Computed values

[LAK on r2SCAN geometries] InGaZnO4 (amorphous, low density, 5.53 g/cm³), Ga atom (bonded to 4 O; 3.97 Å from the defect) at an O vacancy holding one H (charge +1; as H on metal; the missing O was bonded to 3 In and 1 Ga; nearest metals Ga at 1.9 Å, In at 2.5 Å, In at 2.5 Å, In at 2.6 Å and Ga at 3.3 Å) (remark: such values missed their lab check; a learned potential made the glass): ⁷¹Ga NMR quadrupolar coupling parameter C_Q = 23.7 MHz